{"formula": "reduced-density amorphous InGaZnO4 (ρ = 4.75 g cm⁻³)", "case": "O atom (bonded to 1 In, 2 Ga and 1 Zn; 2.88 Å from the defect) at an O vacancy holding one H (charge +1; as H on metal; the missing O was bonded to 2 Ga and 1 Zn; nearest metals Zn at 2.0 Å, Ga at 2.5 Å, Ga at 3.3 Å, In at 3.6 Å and In at 3.7 Å)", "xc": "HSE06 on r2SCAN geometries", "remark": "such values missed their lab check; a learned potential made the glass; includes a lasting rearrangement of the glass", "¹⁷O quadrupolar coupling constant C_Q [MHz]": 1.23}